| Compound | Space group | Case | Method | Calculated energy gap [eV] |
|---|---|---|---|---|
| ordered Mg₀.₅Zn₀.₅O | - | (110)-oriented film, thickness ≈ 8 Å, indexed as {100} in the underlying cubic cell | HSE06@PBE | 2.98 |
| BrMoS (001) surface | #216 | d_slab = 15.1 Å | PBE | 0.53 |